DFT results

SnSbSe (space group R-3m, #166) by HSE06 -> computed band gap 0.22 eV
Ta2Fe3Sn (space group P63/mmc, #194) by HSE06 -> computed band gap 0.00 eV